Calculated properties

Crystal; Symmetry; System; Functional; Remark; Mean electron mass [electron masses]
Cl2 Li1 Na1; P4/mmm; -; PBE; -; 0.43
h-boron nitride; P6_3/mmc; uniaxial [1-100] strain of -0.75%; rVV10; -; 0.55
ScCl3 (scandium chloride); R-3; biaxial ε∥ = +1.5%, (0001) plane; PBE+D3(BJ); doubtful; 5.09
tetragonal zirconium oxysulfide; P4/nmm; -; r2SCAN; -; 0.43